Computed values

When TaV3N4 (R-3m) is calculated with DFT-LDA, the average volume per atom is 8.8 Å3/atom. When CaBSnN (P4/nmm) is calculated with optB88-vdW, the average volume per atom is 18.4 Å3/atom.